Task: estimate the PBEsol ΔSCF on r²SCAN geometries result for N on O's site next to W on In's site in bixbyite In2O3 (Ia-3) (charge +2, on the In site with 6 O at 2.13 to 2.23 Å, atom: O with 1 W at 1.91 Å and 3 In at 2.29 to 2.42 Å, 1.9 Å from the defect) (remark: such values missed their lab check).
Answer: O 1s binding energy shift with respect to the pristine bulk 1.35 eV

Q: What does r²SCAN-D4//PBE0-D3(BJ) give for the gas-phase reaction SiH3(OEt) → SiH3(OH) + C2H4 (remark: not checked against measurements)?
A: The 298 K reaction enthalpy is 64.0 kJ/mol.

Task: estimate the PBEsol ΔSCF on r²SCAN+rVV10 geometries result for a surface Hf atom (bonded to 6 O, and to N of the adsorbate; 1.8 Å below the adsorbate-free surface's top heavy atom; one of 2 alike) beside the adsorbed product of the step O-Hf(C5H5)(NMe2)2* + O3 → O-Hf(C5H5)(NMe2)(NMeCH2-OOOH)* (earlier: HfCp(NMe2)3 binds at O-H and loses NMe2 as HNMe2) on surface-hydroxylated m-HfO2(-111) (2.3 OH_t and 2.3 OH_br per nm²) (coverage 0.76 per nm²) (remark: its lab check passed, but had no case like this; its calibration, in a metal, may not carry over; the product may have lower forms; less sure for a transition metal in a compound).
Answer: Hf 4f7/2 BE (vs. E_vac of the adsorbate-free surface, one-point calibration to experiment) 20.98 eV

Task: estimate the PBEsol on r²SCAN geometries result for the inversion domain boundary of the type IDB* on (10-10) in cadmium(II) selenide (P6_3mc) (after sliding sideways from the ideal structure) (remark: not checked against measurements).
Answer: planar fault energy 93.2 mJ/m²

Q: What does DFT-PBEsol give for TiO2 (rutile) ((100) film strained 25% of the way to the lattice of RuO2, space group Pnn2) (remark: not checked against measurements)?
A: The energy cost of straining the stress-free cell is 6.2 meV per formula unit, the average in-plane stress σ_avg (> 0 for tension) is 1.9 GPa, the basal-parameter misfit strain imposed on the film plane (+ tensile, − compressive) is -0.69 % and the in-plane strain ε∥ applied via c (> 0 for tension) is 1.31 %.

Q: What does r²SCAN+rVV10//rev-vdW-DF2 give for AlH2(CH3)* → AlH2* + CH3* on Al-terminated Al3Ta(110) (remark: the same calculation in rev-vdW-DF2 missed its lab check)?
A: The ETS − EIS, with the adsorbed reactant as initial state is 1.02 eV and the apparent activation energy relative to the gas-phase reactant is -1.44 eV.

Q: What does r²SCAN ΔSCF on r²SCAN+rVV10 geometries give for a C atom (bonded to H and 2 C) of intact adsorbed hexafluoroacetylacetone (enol) on TiN(111) covered by 2/3 ML O + 1/3 ML OH, both on the N sites that continue the bulk lattice (coverage 1.08 per nm²) (remark: not checked against measurements; an idealized termination; a bond of the surface opens)?
A: The core-level C 1s binding-energy shift (relative to C bonded to H and 2 C in gaseous Hhfac, after adding the adsorbate-free surface's work function) is -3.49 eV, the initial-state part of the C 1s shift (relative to C bonded to H and 2 C in gaseous Hhfac, after adding the adsorbate-free surface's work function) is -1.59 eV and the final-state (screening) part of the C 1s shift (relative to C bonded to H and 2 C in gaseous Hhfac, after adding the adsorbate-free surface's work function) is -1.90 eV.

Task: estimate the transition-state theory on rev-vdW-DF2//r²SCAN+rVV10 result for the reaction O-H* + Hf(NMe2)4 → O-Hf(NMe2)3* + HNMe2 (Hf(NMe2)4 = tetrakis(dimethylamido)hafnium) at a full inhibitor layer of butanethiol (bound by BuSH + OH* → C4H9S* + H2O; 3.0 per nm²), less one molecule per cell, on hydroxylated monoclinic ZrO2(-111) facet bearing 4.5 bridging OH groups per square nanometer (1.33 nm² cell, gas at 10 Pa) (remark: not checked against measurements; an unconfirmed saddle; with estimated vibrations).
Answer: Arrhenius activation energy of the reaction from the adsorbed state at 250 °C 0.74 eV, log k (base 10, k in s⁻¹) for the surface reaction from the adsorbed state at 250 °C 6.0, log10(k_−1/s⁻¹) for the reverse step at 250 °C 9.7 and log10 γ (γ = reaction probability per collision) at 250 °C -9.6

Q: What does r²SCAN-D4/SMD//B3LYP-D4 give for the aqueous cleavage of the Si-O bond of Si(CH3)2(CH2OC(O)(C(CH3)(=CH2)))-OCH3 by OH⁻ (3 further explicit waters, etchant at 1 mol/L, associative path) (remark: this method missed its lab check)?
A: The largest free energy barrier at 25 °C measured from the reactants or any preceding minimum is 51.5 kJ/mol and the decadic logarithm of the Eyring–Polanyi rate per bond in s⁻¹ at 25 °C with etchant at 1 mol dm⁻³ is 3.8.

Q: What does hybrid DFT (HSE06) give for a N(Si) center in zinc-blende Si0.5Ge0.5 (an ordered alloy, charge 0, spin 1/2, about Td symmetry, nucleus: Ge with 4 Si at 2.40 to 2.41 Å, 7.05 Å from the atom with the most spin, mean of 12 alike) (remark: rough, as it's sensitive to the k-mesh; the isotropic part lacks core polarization)?
A: The smallest-magnitude principal value of the ⁷³Ge hyperfine tensor is -4.16 MHz, the ⁷³Ge A-tensor principal component (second largest in magnitude) is -4.17 MHz and the ⁷³Ge principal hyperfine coupling constant (largest in magnitude) is -4.24 MHz.

Q: What does r²SCAN+rVV10 give for W6 cluster adsorbed on clean TiC(100) (unreacted with the surface) (remark: this method missed its lab check)?
A: The energy of the heaped or upright form less the flat-lying form is 1.20 eV.

Task: estimate the LAK on r²SCAN geometries result for a Ga atom (bonded to 4 O at 1.82 to 1.90 Å) in a-InGaZnO (In:Ga:Zn = 1:1:2) (defect-free, quenched sample 2) (remark: such values missed their lab check; a learned potential made the glass).
Answer: ⁷¹Ga quadrupolar coupling constant C_Q 22.8 MHz